Calculated properties

## Ba₂CaYSe₄ [P2/m, monoclinic]
r2SCAN+rVV10 results
C46: 16.2 GPa

## Co₇NiP₄ [Pm, monoclinic]
r²SCAN results
C11: 267 GPa
C12: 144 GPa
C13: 160 GPa
C22: 336 GPa
C23: 163 GPa
C33: 430 GPa

## Li₃SbS₃ [Pna2₁, orthorhombic]
r²SCAN results
C11: 38.9 GPa
C12: 14.4 GPa
C13: 16.1 GPa
C22: 74.4 GPa
C23: 19.0 GPa
C33: 55.5 GPa

## Bi₂MnGaO₆ [P1, triclinic]
r2SCAN+U results
C45: -0.7 GPa
C46: 4.1 GPa
C56: 5.0 GPa

## Mg₂CuGa [P2₁/m, monoclinic]
r²SCAN results
C46: 8.7 GPa

## TbO(OH) [P2₁/m, monoclinic]
r²SCAN results
C11: 194 GPa
C12: 80.3 GPa
C13: 91.4 GPa
C22: 192 GPa
C23: 62.5 GPa
C33: 211 GPa

## C₅H₈O₅ [C2, monoclinic]
r2SCAN+rVV10 results
C44: 2.8 GPa
C55: 14.5 GPa
C66: 6.3 GPa
C15: -0.2 GPa
C25: -0.3 GPa
C35: 11.0 GPa

## Sr2CoPdO6 [P-1]
r2SCAN+U results
C45: -1.0 GPa
C46: 8.6 GPa
C56: 3.1 GPa